When the Fe(Mo) defect in Mo₂WTiSi₈ in P4/mmm, No. 123 (site fraction 1/8) is calculated with r²SCAN, the DOS near EF (about ±0.4 eV) is 0.223 states/eV per atom.
When Sc2SiSe in R-3m is calculated with BEEF-vdW, the DOS near EF (about ±0.2 eV) is 0.221 states/eV per atom and the average band velocity magnitude at EF is 5.099 10⁵ m/s.
When Ir₅Nb in P2/m, No. 10 is calculated with MACE-MPA-0 (machine-learned potential), the GH is 189.3 GPa, the Young's modulus (Voigt–Reuss–Hill average) is 483.3 GPa, the ν_VRH is 0.276, the longitudinal wave velocity of the polycrystalline aggregate is 5.613 km/s, the polycrystalline shear wave velocity is 3.120 km/s and the Debye temperature from elastic wave velocities is 419.5 K.
When CuPd₂Ca₂Ge₃ in Pm, No. 6 is calculated with HSE, the calculated VBM–CBM gap is 0.00 eV.
We ran r²SCAN on the P(Se) defect (next to 3 Cd and 1 Zn) in ordered Cd₀.₃₇₅Zn₀.₆₂₅S₀.₆₂₅Se₀.₃₇₅ in Pm, No. 6 (site fraction 1/6) and found that its cell length a is 6.896 angstrom, its lattice parameter b is 3.963 angstrom, its unit-cell edge length c is 13.44 angstrom, its mean dopant-site bond length (CN = 4) is 2.450 angstrom and its volumetric strain based on volume per atom is -0.956 %.
When Cu₂La₄O(100) surface in I4/mmm, No. 139 (4.9 Å thick) is calculated with r²SCAN, the E_surf is 0.84 J/m2.
We ran r²SCAN on BiY₄Mg₃(112̄0) surface in R3̄m, No. 166 (5.3 Å thick) and found that its E_surf is 0.88 J/m2.
We ran DFT-LDA on ZrGe₃S₂Se₆ in P1, No. 1 (remark: doubtful: it includes the strain energy of another functional's geometry) and found that its alloy formation enthalpy from the P1̄ parent compounds Zr₂SSe₃ and Ge₂SSe₃ is 50.44 meV/atom.